Calculated properties

Crystal & Functional & Result \\
\hline
gas-phase reaction TaEt5 + H2S → TaEt4(SH) + C2H6 & PBE0-D3(BJ) & size of the imaginary frequency along the reaction coordinate at the transition state 213 cm-1; R$_{TS}$(S-H) for bond breaking 1.456 Å; R$_{TS}$(Ta-C) for bond breaking 2.335 Å; forming C-H bond length in the transition state 1.724 Å; forming Ta-S bond length in the transition state 2.860 Å \\
the gas-phase reaction SiF3(NEtMe) → SiF3(NHMe) + C2H4 & PBE0-D3(BJ) & size of the imaginary frequency along the reaction coordinate at the transition state 2073 cm-1; R$_{TS}$(C-H) for bond breaking 1.427 Å; R$_{TS}$(N-C) for bond breaking 1.962 Å; forming N-H bond length in the transition state 1.323 Å \\
the gas-phase reaction WHF4 → WF3 + HF & PBE0-D3(BJ) & size of the imaginary frequency along the reaction coordinate at the transition state 905 cm-1; R$_{TS}$(W-H) for bond breaking 1.879 Å; R$_{TS}$(W-F) for bond breaking 2.131 Å; forming F-H bond length in the transition state 1.113 Å \\
gas-phase reaction Hf(iBu)4 → HfH(iBu)3 + Me2C=CH2 & PBE0-D3(BJ) & size of the imaginary frequency along the reaction coordinate at the transition state 109 cm-1; R$_{TS}$(C-H) for bond breaking 2.043 Å; R$_{TS}$(Hf-C) for bond breaking 2.504 Å; forming Hf-H bond length in the transition state 1.869 Å \\